## (110)-oriented magnesium carbonate surface [Pnma, no. 62], 9.4 Å film
revTPSS results
remark: doubtful: it includes the strain energy of another functional's geometry
surface energy γ: 0.65 J/m2

## CdGeSe$_{3}$ [R3m, no. 160], free-standing 2D crystal, 3 layers
r²SCAN results
density of states within about 0.2 eV of the Fermi energy: 0.550 states/eV per atom

## ordered In$_{0.5}$Al$_{0.5}$YN$_{2}$ [P3m1, no. 156]
PET-OMat-S (machine-learned potential) results
formation energy from the elements: -1.00 eV per atom

## ordered W$_{0.5}$Mo$_{0.5}$SSe [P3m1, no. 156], substitutional Cl on the S site (ClS) (next to 3 Mo), under -1.5% of biaxial strain in the (0001) plane, 1 in 8
PBE+D3(BJ) results
substitutional energy: 1.18 eV